Cu2O(100) with 5.6 bridging OH per nm² (a model of copper's native oxide), carrying the product of O-H* + MoO2(acac)2 → O-MoO2(acac)* + Hacac, reaction MoO2(acac)* + H2 → MoHO2* + Hacac, 1.43 nm² slab cell, gas phase at 10 Pa
functional: transition-state theory on optB88-vdW//r²SCAN+rVV10
remark: not checked against measurements; the precursor's own reaction is doubtful
Arrhenius activation energy of the reaction from the adsorbed state (250 °C): 1.22 eV
log10 of the rate constant of the reaction from the adsorbed state in s⁻¹ (250 °C): -0.6
log10 of the reverse rate constant in s⁻¹ (250 °C): 9.6
Arrhenius activation energy of desorption of the gaseous product (250 °C): 0.78 eV
log10 of the rate constant of desorption of the gaseous product in s⁻¹ (250 °C): 10.6
log10 of the reaction probability per collision (250 °C): -13.6

amorphous HfO2 with 6.7 OH per nm², reaction O-[C6H12BO2]* + HfCl4 → O-HfCl3* + [C6H12BO2]Cl at a full inhibitor layer of pinacolborane (bound by HBpin + H* → BC6H12O2* + H2; 3.3 per nm²), 1.19 nm² cell, gas at 10 Pa
functional: transition-state theory on optB88-vdW//r²SCAN+rVV10
remark: not checked against measurements; a surface atom is drawn up, over an unknown barrier; an unconfirmed saddle; includes a rearrangement of the surface; one patch of a glass that a learned potential made; other bonds change too; the top may be a constrained point on the way into the layer; with estimated vibrations
Arrhenius activation energy of the reaction from the adsorbed state (250 °C): 1.50 eV
log10 of the rate constant of the reaction from the adsorbed state in s⁻¹ (250 °C): -3.1
log10 of the reverse rate constant in s⁻¹ (250 °C): 2.1
log10 of the reaction probability per collision (250 °C): -15.0

amorphous Al2O3 with 7.2 OH per nm², reaction O-[C6H12BO2]* + MoCl5 → O-MoCl4* + [C6H12BO2]Cl at a full inhibitor layer of pinacolborane (bound by HBpin + H* → BC6H12O2* + H2; 2.7 per nm²), less one molecule per cell,, 1.11 nm² cell, gas at 10 Pa
functional: transition-state theory on rev-vdW-DF2//r²SCAN+rVV10
remark: not checked against measurements; an unconfirmed saddle; one patch of a glass that a learned potential made; the slab has a lower form; with estimated vibrations
Arrhenius activation energy of the reaction from the adsorbed state (400 °C): 1.01 eV
log10 of the rate constant of the reaction from the adsorbed state in s⁻¹ (400 °C): 6.5
log10 of the reverse rate constant in s⁻¹ (400 °C): 10.3
log10 of the reaction probability per collision (400 °C): -4.9

amorphous MoO3 with 4.1 × 10¹⁴ OH/cm² (model of Mo native oxide), reaction Ru(EtCp)2 → C14H17Ru* + H* (by C-H scission, and then H2O leaves to the gas; Ru(EtCp)2 = bis(ethylcyclopentadienyl)ruthenium) at a full inhibitor layer of (dimethylamino)trimethylsilane (bound by SiMe3(NMe2) + H* → SiC3H9* + C2H7N; 2.7 per nm²), 1.46 nm² slab cell, gas phase at 10 Pa
functional: transition-state theory on r²SCAN+rVV10
remark: not checked against measurements; from a constrained structure, not a true saddle; one patch of a glass that a learned potential made; with estimated vibrations
Arrhenius activation energy of the reaction from the adsorbed state (250 °C): 1.67 eV
log10 of the prefactor of the reaction from the adsorbed state in s⁻¹ (250 °C): 13.6
log10 of the rate constant of the reaction from the adsorbed state in s⁻¹ (250 °C): -2.5

disordered RuO2 layer on Ru(0001), with 3.8 OH per nm² (a model of ruthenium's native oxide), carrying the product of MoCl5 → MoCl4* + Cl*, reaction MoCl4* + H2 → MoHCl3* + HCl, 1.57 nm² slab cell, gas phase at 10 Pa
functional: transition-state theory on r²SCAN+rVV10
remark: not checked against measurements; a lower path may exist; a structure isn't fully relaxed; its electronic state is in doubt; one patch of a glass that a learned potential made; the precursor's own reaction is doubtful
Arrhenius activation energy of the reaction from the adsorbed state (250 °C): 1.09 eV
log10 of the prefactor of the reaction from the adsorbed state in s⁻¹ (250 °C): 10.6
log10 of the rate constant of the reaction from the adsorbed state in s⁻¹ (250 °C): 0.1
log10 of the reverse rate constant in s⁻¹ (250 °C): 10.2
log10 of the reaction probability per collision (250 °C): -14.1

Ru(0001) (clean surface), reaction Ru(EtCp)2 → C14H17Ru* + H* (by C-H scission; Ru(EtCp)2 = bis(ethylcyclopentadienyl)ruthenium) at a full inhibitor layer of (dimethylamino)dimethyl(octyl)silane (bound by SiMe2(nOct)(NMe2) → SiC12H28N* + ½ H2; 1.9 per nm²), 1.57 nm² slab cell, gas phase at 10 Pa
functional: transition-state theory on optB88-vdW//r²SCAN+rVV10
remark: not checked against measurements; with estimated vibrations
Arrhenius activation energy of the reaction from the adsorbed state (250 °C): 1.19 eV
log10 of the rate constant of the reaction from the adsorbed state in s⁻¹ (250 °C): 1.4
log10 of the reverse rate constant in s⁻¹ (250 °C): 7.0
log10 of the reaction probability per collision (250 °C): -3.8

amorphous SiO2 with 4.1 OH per nm², reaction O-H* + Mo(MeCp)(CO)2(NO) → O-Mo(CO)2(NO)* + MeCpH (Mo(MeCp)(CO)2(NO) = dicarbonyl(methylcyclopentadienyl)(nitrosyl)molybdenum) at a full inhibitor layer of (dimethylamino)trimethylsilane (bound by SiMe3(NMe2) + H* → SiC3H9* + C2H7N; 2.8 per nm²), less one molecule per cell,, 1.45 nm² cell, gas at 10 Pa
functional: transition-state theory on HSE06-D3(BJ)//r²SCAN+rVV10
remark: not checked against measurements; from a constrained structure, not a true saddle; one patch of a glass that a learned potential made; the slab has a lower form; with estimated vibrations
Arrhenius activation energy of the reaction from the adsorbed state (250 °C): 1.33 eV
log10 of the rate constant of the reaction from the adsorbed state in s⁻¹ (250 °C): 0.0
log10 of the reaction probability per collision (250 °C): -11.3

bare W(110), reaction Hf(NEtMe)4 → C12H31HfN4* + H* (by C-H scission; Hf(NEtMe)4 = tetrakis(ethylmethylamido)hafnium) at a full inhibitor layer of butanethiol (bound by BuSH → C4H9S* + ½ H2; 6.1 per nm²), 1.48 nm² cell, gas at 10 Pa
functional: transition-state theory on optB88-vdW//r²SCAN+rVV10
remark: not checked against measurements; from a constrained structure, not a true saddle; with estimated vibrations
Arrhenius activation energy of the reaction from the adsorbed state (250 °C): 6.46 eV
log10 of the rate constant of the reaction from the adsorbed state in s⁻¹ (250 °C): -52.8
log10 of the reaction probability per collision (250 °C): -66.6

Si(110), with one H on each top Si atom, reaction Si-H* + MoCl5 → Si-MoCl4* + HCl, 1.25 nm² cell, gas at 10 Pa
functional: transition-state theory on r²SCAN+rVV10
remark: this method missed its lab check on sticking probabilities; a spin crossing wasn't calculated
Arrhenius activation energy of the reaction from the adsorbed state (250 °C): 1.05 eV
log10 of the prefactor of the reaction from the adsorbed state in s⁻¹ (250 °C): 15.0
log10 of the rate constant of the reaction from the adsorbed state in s⁻¹ (250 °C): 4.9
log10 of the reverse rate constant in s⁻¹ (250 °C): 13.0
log10 of the reaction probability per collision (250 °C): -8.5

Co(0001) (clean surface), reaction Hf(NMe2)4 → C8H23HfN4* + H* (by C-H scission; Hf(NMe2)4 = tetrakis(dimethylamido)hafnium) at a full inhibitor layer of butanal (bound by butanal → C4H7O* + ½ H2; 6.1 per nm²), 1.47 nm² slab cell, gas phase at 10 Pa
functional: transition-state theory on optB88-vdW//r²SCAN+rVV10
remark: not checked against measurements; a structure isn't fully relaxed; from a constrained structure, not a true saddle; the inhibitors move aside, over an unknown barrier; with estimated vibrations
Arrhenius activation energy of the reaction from the adsorbed state (250 °C): 5.26 eV
log10 of the rate constant of the reaction from the adsorbed state in s⁻¹ (250 °C): -40.8
log10 of the reaction probability per collision (250 °C): -53.5

clean TiN(100) surface, reaction [C2H4S2]H* + Ru(EtCp)2 → [C2H4S2]Ru(EtCp)* + EtCpH (Ru(EtCp)2 = bis(ethylcyclopentadienyl)ruthenium) at a full inhibitor layer of 1,2-ethanedithiol (bound by ethanedithiol → C2H5S2* + ½ H2; 3.4 per nm²), 1.78 nm² slab cell, gas phase at 10 Pa
functional: transition-state theory on r²SCAN+rVV10
remark: not checked against measurements; an unconfirmed saddle; other bonds change too; the reference layer relaxed to a lower form; with estimated vibrations
Arrhenius activation energy of the reaction from the adsorbed state (250 °C): 2.42 eV
log10 of the prefactor of the reaction from the adsorbed state in s⁻¹ (250 °C): 13.5
log10 of the rate constant of the reaction from the adsorbed state in s⁻¹ (250 °C): -9.8
log10 of the reverse rate constant in s⁻¹ (250 °C): 1.3
log10 of the reaction probability per collision (250 °C): -20.8

Cu(111) (clean surface), reaction Hf(NMe2)4 → Hf(NMe2)3* + NMe2* (Hf(NMe2)4 = tetrakis(dimethylamido)hafnium) at a full inhibitor layer of octylphosphonic acid (bound by OctPO3H2 → PC8H18O3* + ½ H2; 5.4 per nm²), 1.48 nm² slab cell, gas phase at 10 Pa
functional: transition-state theory on optB88-vdW//r²SCAN+rVV10
remark: not checked against measurements; a surface atom is drawn up, over an unknown barrier; from a constrained structure, not a true saddle; its electronic state is in doubt; the inhibitors move aside, over an unknown barrier; with estimated vibrations
Arrhenius activation energy of the reaction from the adsorbed state (250 °C): 4.33 eV
log10 of the rate constant of the reaction from the adsorbed state in s⁻¹ (250 °C): -31.8
log10 of the reaction probability per collision (250 °C): -44.8

Mo(110) (clean surface), reaction Mo(cht)(CO)3 → Mo(cht)(CO)2* + CO* (Mo(cht)(CO)3 = tricarbonyl(cycloheptatriene)molybdenum) at a full inhibitor layer of acetic acid (bound by AcOH → C2H3O* + O* + ½ H2; 3.9 per nm²), less one molecule per cell,, 1.54 nm² slab cell, gas phase at 10 Pa
functional: transition-state theory on rev-vdW-DF2//r²SCAN+rVV10
remark: not checked against measurements; a higher saddle may lie on the way; with estimated vibrations
Arrhenius activation energy of the reaction from the adsorbed state (250 °C): 0.34 eV
log10 of the rate constant of the reaction from the adsorbed state in s⁻¹ (250 °C): 9.8
log10 of the reverse rate constant in s⁻¹ (250 °C): 9.2
log10 of the forward rate per site in s⁻¹, ignoring the reverse reaction (250 °C): 4.1

AlN(0001), with NH2 on three in four of the top Al atoms and NH3 on the rest, carrying the product of Ru(PhEt)(Et-chd) → Ru(PhEt)* + Et-chd, reaction Ru(PhEt)* + H2 → Ru(H2)* + PhEt (with the co-reactant's H-H bond parted), 1.00 nm² cell, gas at 10 Pa
functional: transition-state theory on HSE06-D3(BJ)//r²SCAN+rVV10
remark: not checked against measurements; a higher saddle may lie on the way; a lower path may exist; includes a rearrangement of the surface; the polar slab has an unscreened field; the precursor's own reaction is doubtful
Arrhenius activation energy of the reaction from the adsorbed state (250 °C): 0.82 eV
log10 of the rate constant of the reaction from the adsorbed state in s⁻¹ (250 °C): 3.6

clean C54-TiSi2(001) surface, reaction Hf(MeCp)2Me2 → Hf(MeCp)2Me* + Me* (Hf(MeCp)2Me2 = dimethylbis(methylcyclopentadienyl)hafnium), 1.57 nm² slab cell, gas phase at 10 Pa
functional: transition-state theory on r²SCAN+rVV10
remark: this method missed its lab check on sticking probabilities; includes a rearrangement of the surface; the saddle may be that of another motion; the slab has a lower form
Arrhenius activation energy of the reaction from the adsorbed state (250 °C): 0.54 eV
log10 of the prefactor of the reaction from the adsorbed state in s⁻¹ (250 °C): 11.1
log10 of the rate constant of the reaction from the adsorbed state in s⁻¹ (250 °C): 5.9
log10 of the forward rate per site in s⁻¹, ignoring the reverse reaction (250 °C): 4.1

wurtzite CoO(0001) with 5.7 bridging OH per nm² (a model of native cobalt oxide), reaction Ru(acac)2(CO)2 → RuC12H14O6* (in which the surface's O-H bond parts; Ru(acac)2(CO)2 = bis(acetylacetonato)dicarbonylruthenium), 1.40 nm² slab cell, gas phase at 10 Pa
functional: transition-state theory on rev-vdW-DF2//r²SCAN+rVV10
remark: this method missed its lab check on sticking probabilities; a lower, reacted state exists; this method nearly closes the oxide's gap
Arrhenius activation energy of the reaction from the adsorbed state (250 °C): 0.83 eV
log10 of the rate constant of the reaction from the adsorbed state in s⁻¹ (250 °C): 3.9
log10 of the reverse rate constant in s⁻¹ (250 °C): 1.5
log10 of the forward rate per site in s⁻¹, ignoring the reverse reaction (250 °C): -4.4

bare Pt(111), reaction [C4H9S]* + MoCl5 → Cl* + [C4H9S]MoCl4 at a full inhibitor layer of butanethiol (bound by BuSH → C4H9S* + ½ H2; 5.4 per nm²), 1.67 nm² cell, gas at 10 Pa
functional: transition-state theory on optB88-vdW//r²SCAN+rVV10
remark: not checked against measurements; a lower path may exist; each molecule is taken to wait as the bound ion; from a constrained structure, not a true saddle; the adsorbed precursor is ionized, so this holds only at about one per cell; the top may be a constrained point on the way into the layer; with estimated vibrations
Arrhenius activation energy of the reaction from the adsorbed state (400 °C): 2.43 eV
log10 of the rate constant of the reaction from the adsorbed state in s⁻¹ (400 °C): -6.3

H/Ge(100)-(2×1) at one H per dimer atom, reaction Ge-H* + MoO2Cl2 → Ge-Cl* + MoHO2Cl, 1.28 nm² slab cell, gas phase at 10 Pa
functional: transition-state theory on HSE06-D3(BJ)//r²SCAN+rVV10
remark: r2SCAN+rVV10 missed its lab check on sticking probabilities
Arrhenius activation energy of the reaction from the adsorbed state (250 °C): 0.82 eV
log10 of the rate constant of the reaction from the adsorbed state in s⁻¹ (250 °C): 4.3
log10 of the reverse rate constant in s⁻¹ (250 °C): 9.6
log10 of the reaction probability per collision (250 °C): -6.7

amorphous Si3N4 with 4.3 NH2 and 4.3 NH per nm², reaction C4H7O2* + H2O → nPrCOOH + OH* at a full inhibitor layer of butanoic acid (bound by nPrCOOH + NH2* → C4H7O2* + NH3; 4.3 per nm²), 1.16 nm² cell, gas at 10 Pa
functional: transition-state theory on optB88-vdW//r²SCAN+rVV10
remark: r2SCAN+rVV10 missed its lab check on layers' densities and losses; a higher saddle may lie on the way; a lower path may exist; an unconfirmed saddle; its edge-sharing tetrahedra may be unusually reactive; one patch of a glass that a learned potential made; the slab has a lower form; with estimated vibrations
Arrhenius activation energy of the reaction from the adsorbed state (250 °C): 0.95 eV
log10 of the rate constant of the reaction from the adsorbed state in s⁻¹ (250 °C): 5.5
log10 of the reverse rate constant in s⁻¹ (250 °C): 7.2
log10 of the reaction probability per collision (250 °C): -5.4

clean TiC(100) surface, reaction Ru(tmm)(CO)3 → Ru(tmm)(CO)2* + CO* (Ru(tmm)(CO)3 = tricarbonyl(trimethylenemethane)ruthenium) at a full inhibitor layer of butanethiol (bound by BuSH → C4H9S* + H*; 2.5 per nm²), 1.21 nm² slab cell, gas phase at 10 Pa
functional: transition-state theory on r²SCAN+rVV10
remark: not checked against measurements; an unconfirmed saddle; with estimated vibrations
Arrhenius activation energy of the reaction from the adsorbed state (250 °C): 0.75 eV
log10 of the prefactor of the reaction from the adsorbed state in s⁻¹ (250 °C): 10.7
log10 of the rate constant of the reaction from the adsorbed state in s⁻¹ (250 °C): 3.5
log10 of the reverse rate constant in s⁻¹ (250 °C): 6.2
log10 of the forward rate per site in s⁻¹, ignoring the reverse reaction (250 °C): -4.9

bare NiAl(110), reaction Hf(NMe2)4 → Hf(NMe2)3* + NMe2* (Hf(NMe2)4 = tetrakis(dimethylamido)hafnium) at a full inhibitor layer of butanethiol (bound by BuSH → C4H9S* + ½ H2; 6.5 per nm²), less one molecule per cell,, 0.92 nm² cell, gas at 10 Pa
functional: transition-state theory on rev-vdW-DF2//r²SCAN+rVV10
remark: not checked against measurements; a lower path may exist; a surface atom is drawn up, over an unknown barrier; an inhibitor lifts off the surface, over an unknown barrier; an unconfirmed saddle; includes a rearrangement of the surface; the inhibitors move aside, over an unknown barrier; the reference layer relaxed to a lower form; with estimated vibrations
Arrhenius activation energy of the reaction from the adsorbed state (250 °C): 2.60 eV
log10 of the rate constant of the reaction from the adsorbed state in s⁻¹ (250 °C): -16.5
log10 of the forward rate per site in s⁻¹, ignoring the reverse reaction (250 °C): -25.5

W native oxide, modeled as a-WO3 with 4.1 OH/nm², reaction C4H10O3P* + H2 → BuPO3H2 + H* at a full inhibitor layer of butylphosphonic acid (bound by BuPO3H2 + OH* → PC4H10O3* + H2O; 1.4 per nm²), 1.46 nm² slab cell, gas phase at 10 Pa
functional: transition-state theory on optB88-vdW//r²SCAN+rVV10
remark: r2SCAN+rVV10 missed its lab check on layers' densities and losses; a lower path may exist; one patch of a glass that a learned potential made
Arrhenius activation energy of the reaction from the adsorbed state (250 °C): 2.24 eV
log10 of the rate constant of the reaction from the adsorbed state in s⁻¹ (250 °C): -11.1
log10 of the reverse rate constant in s⁻¹ (250 °C): 6.7
log10 of the reaction probability per collision (250 °C): -24.1